Calculated properties

r²SCAN predicts that tetragonal In4IrCo (#97) (remark: doubtful) has a ΔH_mix relative to IrIn2 (I4/mcm) and CoIn2 (I4/mcm) of 20.43 meV atom⁻¹.